First-principles data

We ran HSE06 on the tetragonal La4CoTe2 (100) surface [I4/mmm] (t_film = 12.1 Å) and found that its workfunction is 2.51 eV.

We ran r2SCAN+rVV10 on Sn incorporated on the Ti sublattice in LiNbO3-type ZnTiO3 [R3c] (1 of 8 replaced) and found that its substitution energy E_sub is 4.51 eV.

When P incorporated on the N sublattice in inverse perovskite Sm3InN (1 of 8 replaced) is calculated with HSE06, the total magnetic moment per cell is 128.6 Bohr magnetons and the highest spin moment of any atom is 5.246 Bohr magnetons.

We ran PBEsol on the rhombohedral MgLaPdAg (11-20) surface [R3m] (t_film = 9.3 Å) and found that its E_surf is 1.04 J/m².

When the tetragonal MoIr2 (001) surface [I4_1/amd] (t_film = 11.5 Å) is calculated with SCAN+rVV10, the electronic density of states near the Fermi level (within about 0.2 eV) is 0.759 states/eV per atom.

We ran HSE12s on the (100) surface of TaIr5 [Cmmm] (5.8 Å film) (remark: doubtful: it includes the strain energy of another functional's geometry) and found that its E_surf is 3.73 J/m².

When Fe8Pt6CoPd [P-1] is calculated with HSE06, the computed E_gap is 0.00 eV.

We ran r2SCAN on the orthorhombic ZrGe3 (001) surface [Cmcm] (t_film = 11.5 Å) and found that its average nearest-neighbor distance is 2.569 angstrom, its film thickness (nucleus to nucleus) is 9.864 angstrom and its smallest interatomic separation is 2.461 angstrom.

When Ti incorporated on the Y sublattice (site 2 of 2) in rhombohedral CaY2ZrO6 [R3] (1 of 8 replaced) is calculated with HSE06, the computed widest band gap in the vicinity of the Fermi level is 2.852 eV, the computed energy gap between occupied and unoccupied states is 2.773 eV, the total magnetic moment per cell is 1 Bohr magnetons and the highest spin moment of any atom is 0.852 Bohr magnetons.

When trigonal CsNa4LiBi2 [P3m1] is calculated with HSE06, the mixing enthalpy with respect to P3m1 CsNa5Bi2 and P3m1 CsLi5Bi2 is 31.99 meV/atom.

When Hf3ZrSe8 [P1] is calculated with HSE06 (remark: doubtful: it includes the strain energy of another functional's geometry), the mixing enthalpy with respect to Pca21 ZrSe2 and Pca21 HfSe2 is -0.020 meV/atom.

When Na2AgAsS4 [I-4] is calculated with PBEsol, the stiffness matrix element C33 is 31.19 GPa, the stiffness matrix element C44 is 10.61 GPa, the Poisson's ratio (Hill) is 0.351, the longitudinal wave speed cL in a polycrystal is 3.714 km/s, the polycrystalline transverse sound velocity is 1.777 km/s and the Debye temperature from elastic constants is 210.3 K.

We ran HSE06 on a neutral Fe-on-B antisite defect (site 1 of 3) in orthorhombic HfFeB4 [Cmmm] (24-atom supercell) and found that its electronic density of states near the Fermi level (within about 0.4 eV) is 0.201 states/eV per atom.

When the (10-10) surface of GdAuSn [P63mc] (12.1 Å film) is calculated with HISS, the electronic density of states near the Fermi level (within about 0.2 eV) is 0.317 states/eV per atom, the spin polarisation in the vicinity of the Fermi level is 19.42 % and the highest spin moment of any atom is 7.206 Bohr magnetons.

When tetragonal TaCo4Al3 [I4/mmm] is calculated with r2SCAN, the electronic density of states near the Fermi level (within about 0.2 eV) is 0.271 states/eV per atom, the spin polarisation in the vicinity of the Fermi level is 45.52 % and the highest spin moment of any atom is 0.761 Bohr magnetons.

We ran GW (G0W0 from PBEsol) on wolframite-type GaNbO4 and found that its computed E_gap is 4.77 eV.

We ran HSE06 on Fe substituting for Ni in Sc3NiZn2 [C2/m] (1 in 4) and found that its substitution energy E_sub is 1.73 eV.

When substitutional Ta (14-fold site) in A15 Cr (1 of 32 replaced) is calculated with r2SCAN, the a-axis lattice constant is 4.538 angstrom, the average distance from the impurity site to the 14 nearest atoms is 2.686 angstrom and the change in average atomic volume is 1.934 %.

We ran HSE06 on the (010) surface of SrAl2TiO6 [C2/c] (11.0 Å film) (remark: doubtful: it includes the strain energy of another functional's geometry) and found that its E_surf is 2.13 J/m².

When the trigonal RhCo3Ni2 (11-20) surface [P3m1] (t_film = 7.6 Å) is calculated with vdW-DF-C09, the workfunction is 4.29 eV.

We ran r2SCAN+rVV10 on the tetragonal HfRhNiZn (100) surface [I-4m2] (t_film = 8.1 Å) and found that its electronic density of states near the Fermi level (within about 0.2 eV) is 0.550 states/eV per atom.

We ran MN15-L on Co substituting for Cu in SrCu2O3 [Cmmm] (25% Co) and found that its electronic density of states near the Fermi level (within about 0.4 eV) is 0.320 states/eV per atom, its spin polarisation in the vicinity of the Fermi level is -28.68 %, its total magnetic moment per cell is 2.397 Bohr magnetons and its highest spin moment of any atom is 2.716 Bohr magnetons.

We ran r2SCAN+SOC on HfTi2V2N5 [I4/mmm] and found that its electronic density of states near the Fermi level (within about 0.2 eV) is 0.546 states/eV per atom.

We ran PBEsol on neutral interstitial H in monoclinic SnGe [Cm] (36-atom supercell, Ge-rich conditions) and found that its ΔEf is 0.93 eV.